Computed values

Crystal, System, Functional, Remark, Result
amorphous SiO2 with 4.1 OH per 100 Å² of surface, "reaction [C4H10O3P]* + Mo(cht)(CO)3 → [C4H10O3P]Mo(cht)(CO)2* + CO (Mo(cht)(CO)3 = tricarbonyl(cycloheptatriene)molybdenum) at a full inhibitor layer of butylphosphonic acid (bound by BuPO3H2 + OH* → PC4H10O3* + H2O; 3.4 per nm²), less one molecule per cell,, in-plane cell area 1.45 nm², pressure of the gas 10 Pa", transition-state theory on r²SCAN+rVV10, not checked against measurements; an unconfirmed saddle; one patch of a glass that a learned potential made; the slab has a lower form; with estimated vibrations, Arrhenius activation energy of the reaction from the adsorbed state (250 °C) 1.25 eV; log10 of the prefactor of the reaction from the adsorbed state in s⁻¹ (250 °C) 13.2; log10 of the rate constant of the reaction from the adsorbed state in s⁻¹ (250 °C) 1.2; log10 of the reverse rate constant in s⁻¹ (250 °C) 9.4; log10 of the reaction probability per collision (250 °C) -11.7
"amorphous Si3N4, surface groups: 4.3 NH2/nm² + 4.3 NH/nm²", "reaction N-H* + Ru(EtCp)(dmpd) → N-Ru(EtCp)* + Hdmpd (Ru(EtCp)(dmpd) = (2,4-dimethylpentadienyl)(ethylcyclopentadienyl)ruthenium) at a full inhibitor layer of acetic acid (bound by AcOH + NH2* → C2H3O2* + NH3; 4.3 per nm²), less one molecule per cell,, in-plane cell area 1.16 nm², pressure of the gas 10 Pa", transition-state theory on rev-vdW-DF2//r²SCAN+rVV10, "not checked against measurements; from a constrained structure, not a true saddle; its edge-sharing tetrahedra may be unusually reactive; one patch of a glass that a learned potential made; the slab has a lower form; with estimated vibrations", Arrhenius activation energy of the reaction from the adsorbed state (250 °C) 3.19 eV; log10 of the rate constant of the reaction from the adsorbed state in s⁻¹ (250 °C) -16.5; log10 of the reverse rate constant in s⁻¹ (250 °C) 4.7; log10 of the reaction probability per collision (250 °C) -27.7